ilmenite-type zinc metatitanate, +3% biaxial strain parallel to (0001), zero out-of-plane strain / PBEsol / ΔE vs. the undeformed cell 26.50 meV per atom / mean biaxial stress (tension positive) 13.30 GPa